DFT results

* molybdenum (Im-3m), As_Mo at the unstable stacking fault along the 1/2[1-11] slip path on (110): r2SCAN Bader charge of As (on the site nearest the fault plane) -0.86 e, distance from As to its nearest atom (on the site nearest the fault plane) 2.682 Å, Bader charge of As (far from the fault) -0.85 e, distance from As to its nearest atom (far from the fault) 2.747 Å, relaxation volume (far from the fault) -1.5 Å³